DFT results

When a 2D sheet of trigonal Hf3ZrS4Se4 in No. 156 (1 monolayer) is calculated with r2SCAN+rVV10 (remark: doubtful), the valence band maximum below the vacuum level is 6.0 eV.
When a 2D sheet of monoclinic In2SeS in No. 12 (2-layer) is calculated with LDA, the valence band maximum below the vacuum level is 5.8 eV.
When the (100) surface of TiO2(B) in C2/m (5.8 Å film) is calculated with SCAN, the valence band maximum below the vacuum level is 8.3 eV. When TiO2 (anatase, I41/amd) is measured, the ionisation energy is 7.3 eV (valence band maximum relative to vacuum).
When a (100) slab of β-NaFeO2-type zinc germanium nitride (t_film = 8.2 Å) is calculated with rSCAN, the valence band maximum below the vacuum level is 5.8 eV.
We ran HSE06@PBE on a (110) slab of orthorhombic tridymite (silica) in No. 20 (t_film = 4.3 Å) and found that its valence band maximum below the vacuum level is 9.7 eV. Measurements on SiO2 (amorphous) find an ionisation energy of 9.4 eV.
We ran PBE on the (110) surface of rock-salt PbTe in Fm-3m (4.6 Å film) and found that its valence band maximum below the vacuum level is 4.8 eV. When PbTe (Fm-3m) is measured, the ionisation energy is 5 eV (photoemission threshold).
When a (110) slab of cubic boron nitride in No. 216 (t_film = 5.1 Å) is calculated with WC, the valence band maximum below the vacuum level is 6.4 eV.
We ran r2SCAN+D3(BJ) on a 2D sheet of monoclinic WMoS2Se2 in No. 8 (3-layer) and found that its valence band maximum below the vacuum level is 5.3 eV.